DFT results

When Cu2PbGeSe4 (space group I-4) (-4.5% biaxial strain in the (001) plane) is calculated with PET-OMAD-S (machine-learned potential), the energy difference ΔE with respect to the unstrained lattice is 13.91 meV/atom and the average in-plane stress (tensile positive) is -2.079 GPa.
We ran PBEsol on MnFe6Pt (space group P4/mmm) (remark: doubtful) and found that its net magnetic moment μ is 0.58 Bohr magnetons per atom.
When TiNbGe2Si2 (space group C2) is calculated with LDA, the density of states N(E) averaged over approximately EF ± 0.2 eV is 0.282 states/eV per atom.
We ran PET-OMat-S (machine-learned potential) on Mn3CoNi8 (space group Pmmm) and found that its E_f is -0.10 eV/atom.